Simulation summary

According to HSE06, Au incorporated on the Mo sublattice (Au_Mo) in orthorhombic molybdenum trioxide (remark: a further charge may be stable) has a most positive stable charge of 1 e.
According to r²SCAN, an O atom (bonded to 3 Ga; to 4 Ga without the defect; 2.48 Å from the defect) at an O vacancy holding one H (charge +1; as H on metal; the missing O was bonded to 2 Ga and 1 Zn; nearest metals Ga at 1.6 Å, Zn at 1.9 Å, Ga at 2.1 Å, Zn at 3.4 Å and Zn at 3.7 Å) in amorphous oxide of Ga and Zn in the atomic ratio 2:1 (remark: such values missed their lab check; a learned potential made the glass) has a ¹⁷O quadrupole coupling constant (C_Q) of 4.05 MHz and an asymmetry parameter η of the electric field gradient tensor of 0.42.
At the r²SCAN level, Ag on Mo's site in amorphous Mo2C (mean over sites) (remark: not checked against measurements; a learned potential made the glass; only 2 sites gave a value; sites were chosen for an easy hop of the host's atom) shows a migration barrier into a neighboring Mo vacancy of 0.18 eV and a Q − Q_self for the vacancy hop, with Mo as the self-diffusing atom (barrier difference less binding) of -1.03 eV.
At the HSE06 level, a Li–N defect pair (Li_Zn–N_O) in InGaZnO4 (IGZO) [P2/m] (with its cations ordered, on the O site with 2 Ga + 2 Zn neighbours at a mean 2.03 Å, net spin 1 μB at charge -1 and 0 μB at charge -2) (remark: the pair isn't bound at some charges; such barriers missed their lab check, and real ones can be far lower) shows an electron capture barrier Eb (classical, CCD, initial charge state q = -1) of 0.31 eV, an activation barrier for capture of an electron at charge -1, Marcus model of 0.28 eV and a Marcus barrier height for hole trapping at the defect with charge -2 of 0.41 eV.
At the HSE06 ΔSCF on r²SCAN+rVV10 geometries level, an O atom (bonded to H and C) of intact adsorbed HCOOH on clean Cu2O(111) surface (coverage 0.81 per nm²) (remark: not checked against measurements; another termination may be more stable; the surface is metastable, as it has a lower form; partly dissociated, with a bond stretched by over 18%; includes a rearrangement of the slab; less sure, as electrons probably drifted into a level that the hole pulls down) shows a change in oxygen 1s binding energy from that of oxygen bonded to hydrogen and carbon in HCOOH vapor of -2.81 eV.
At the r²SCAN level, an O atom (bonded to 2 Ga and 1 Zn at 1.83 to 1.95 Å) (the higher in coupling of 2 such) in amorphous oxide of Ga and Zn in the atomic ratio 1:1 (defect-free, quenched sample 3) (remark: such values missed their lab check; a learned potential made the glass) shows a ¹⁷O quadrupole coupling constant (C_Q) of 5.10 MHz and an asymmetry parameter η of the electric field gradient tensor of 0.79.
According to HISS, a Ti–vacancy defect pair (Ti_In–V_In) in bixbyite indium oxide (on the In site with 6 O neighbours at a mean 2.18 Å and the In site with 6 O neighbours at a mean 2.19 Å, net spin 1 μB at charge -1 and 0 μB at charge -2, in a metastable form at charge -1) (remark: one charge is never the lowest (negative U); the host also self-traps holes; from an extrapolated curve; such barriers missed their lab check, and real ones can be far lower) has a classical hole-capture energy barrier from the crossing of the configuration-coordinate curves, initial charge -2 of 0.14 eV.
According to HSE06, an O monovacancy close to the am-SiO2/beta-Ga2O3(010) heterointerface (3.7 Å into the β-Ga2O3 from interface 1, at a site bonded to 3 Ga) (remark: one site in one model) has an integrated spin density in charge state +2 of 0.00 Bohr magnetons and a shortest Ga-Ga distance across the vacancy in charge state +2 of 4.00 Å.
At the PBEsol ΔSCF on r²SCAN+rVV10 geometries level, a surface O atom (bonded to Si, and to Zn of the adsorbate; 0.4 Å below the adsorbate-free surface's top heavy atom) beside the adsorbed product of the step O-ZnCl* + Sb(SiMe3)3 → O-Zn(Sb(SiMe3)2)* + SiMe3Cl (earlier: ZnCl2 binds at O-H and loses Cl as HCl) on SiO2(101) (α-cristobalite, single SiOH: 4.9 nm⁻²) (coverage 0.61 per nm²) (remark: its lab check passed, but had no case like this; the product may have lower forms; less sure, as electrons probably drifted into a level that the hole pulls down) shows an O 1s BE (vs. E_vac of the adsorbate-free surface, one-point calibration to experiment) of 536.31 eV and a binding energy offset of the oxygen 1s photoemission peak from the substrate's own peak of -1.63 eV.
According to transition-state theory with Eckart tunneling on CCSD(T)//ωB97X-D3(BJ), the gas-phase ligand exchange CuI + SiCl4 → CuCl + SiCl3I (remark: not checked against measurements; its basis overbinds saddles with such heavy atoms, so the barrier is probably too low) has a log₁₀[k∞(100 °C)/(cm³ molec⁻¹ s⁻¹)] of -18.2, a log₁₀[k∞(200 °C)/(cm³ molec⁻¹ s⁻¹)] of -17.2, a log₁₀[k∞(300 °C)/(cm³ molec⁻¹ s⁻¹)] of -16.5 and a log₁₀[k∞(400 °C)/(cm³ molec⁻¹ s⁻¹)] of -16.1.
According to RPBE//rev-vdW-DF2, the reaction SiH4* → SiH3* + H* on Si-terminated MnP-type RhSi(011) (axes b < a < c) precovered with 8.8 Cl per nm² (1.58 nm² cell) (remark: the saddle is mainly another motion than the bond's breaking; the reactant is unbound in this method, so this means little) has an activation energy from the adsorbed reactant of 1.00 eV.
According to a collision-limit estimate on CCSD(T)//PBE0-D3(BJ), the gas-phase reaction NiCl2(thf) → NiCl2 + THF (thf: tetrahydrofuran) (remark: not checked against measurements; the program warned about an electronic state) has a log10 k∞ (s⁻¹), upper bound, 200 °C of 5.1, a log10 k∞ (s⁻¹), upper bound, 300 °C of 7.2 and a log10 k∞ (s⁻¹), upper bound, 400 °C of 8.7.